Simulation summary

## otherwise H-covered 4H-SiC(000-1), reaction SiCl2(g) → SiCl2* (addition to dangling bonds; the Si atom bridges the two sites) at two neighbouring top atoms (bare C and bare C), 0.98 nm² cell
rev-vdW-DF2//r2SCAN+rVV10 results
remark: not checked against measurements
ΔE_rxn from the separated reactants to the product: -3.92 eV

## amorphous CaMgSi2O6, reaction Mg-O + H2O → Mg-OH + H-O of one molecule with one Mg-O bond, at one 2.02 Å bond picked for a low transition state and for a low product, with the attacked Mg bonded to 5 O, and the leaving O to 1 Si, 1 Mg and 1 Ca at angles of 88° and 118° to the bond
PBE0-D3(BJ) on r2SCAN+rVV10 geometries results
remark: the same calculation in r2SCAN+rVV10 missed its lab check on reaction energies; a learned potential made the glass; other bonds change too; the search is unsure in glasses with a metal; the attacked bond doesn't fully break; includes a lasting rearrangement of the glass
reaction energy relative to the gas-phase molecule and the pristine glass (negative = exothermic): -1.12 eV